{"formula": "Ge4Ir", "sg": "P3121", "case": "DFT-r2SCAN optimised crystal structure", "xc": "hybrid DFT (HSE06)", "areal ballistic conductance for transport normal to the (0001) plane [×10¹⁵ S/m²]": 0.242, "areal ballistic conductance for transport normal to the (10-10) plane [×10¹⁵ S/m²]": 0.0830, "areal ballistic conductance for transport normal to the (11-20) plane [×10¹⁵ S/m²]": 0.0815, "areal ballistic conductance for transport normal to the (10-11) plane [×10¹⁵ S/m²]": 0.154}
{"formula": "gaseous MoCl5(NHMe)", "case": "name: pentachloro(methylamido)molybdenum", "xc": "ωB97M-V//ωB97X-D3(BJ)", "N 2p contribution to the hole orbital after ionisation without geometry relaxation [%]": 43, "Cl 3p contribution to the hole orbital after ionisation without geometry relaxation [%]": 38, "Mo 4d contribution to the hole orbital after ionisation without geometry relaxation [%]": 10, "H 1s contribution to the hole orbital after ionisation without geometry relaxation [%]": 6, "r_rms (ionized orbital, vertical ionization) [angstrom]": 2.1}
{"formula": "amorphous In2O3", "case": "H atom (neighbours In at 1.78 Å (which has 3 O), In at 2.10 Å (4 O); nearest O at 2.60 and 2.68 Å) at an O vacancy holding two H (charge 0; as two H on metals; the missing O was bonded to 4 In; nearest metals In at 2.0 Å, In at 2.1 Å, In at 2.9 Å, In at 3.2 Å and In at 3.6 Å)", "xc": "HSE06 on r2SCAN geometries", "remark": "such values missed their lab check, which had only other elements; a learned potential made the glass; the structure isn't a minimum in HSE06", "NQCC C_Q for ²H [MHz]": 0.060, "asymmetry parameter η of the electric field gradient tensor": 0.21}
{"formula": "ion-pair production in the gas phase (e + SbCl2(SH) → SbCl(SH)⁺ + Cl⁻ + e)", "xc": "PBE0-D3(BJ)//ωB97X-D3(BJ)", "remark": "not checked against measurements", "thermochemical threshold at 0 K [eV]": 7.60}
{"formula": "c-BN", "case": "Co-for-B substitution, defect charge -1, spin moment 3 μB, phonon-electron scattering not included", "xc": "PBEsol (partly with r2SCAN force constants) + T-matrix and Boltzmann transport", "remark": "the same calculation in r2SCAN missed its lab check on dopants that give free carriers; the defect's scattering is probably a little low; leaves out scattering by the defect's spin or reorientation", "number density of defects degrading the 300 K lattice thermal conductivity by 10% [per cm³]": 3.3e+18, "number density of defects degrading the 300 K lattice thermal conductivity by 50% [per cm³]": 6.2e+19}
{"formula": "a-W36Si24N40", "case": "melt-and-quench structure, atoms held fixed", "xc": "r2SCAN + Kubo-Greenwood on PBEsol geometries", "remark": "this method missed its lab check on glasses; the true value may be far higher, owing to localization; such Si-rich glasses come out far too low; a learned potential made the glass", "residual resistivity [μΩ cm]": 461}
{"formula": "elementary step *Al(N(CH3)3) → *Al + *N(CH3)3 on the Al termination of Al3Ta(110)", "xc": "r2SCAN+rVV10//rev-vdW-DF2", "remark": "this method puts whole depositions too far uphill", "reaction energy with each species adsorbed separately [eV]": -0.45}
{"formula": "Si", "sg": "Fd-3m", "case": "shear plane (111), shear direction [11-2], remaining stresses zero", "xc": "RPBE", "remark": "the same calculation in r2SCAN missed its lab check", "theoretical strength in shear τth (first local maximum of the Cauchy stress) [GPa]": 7.80}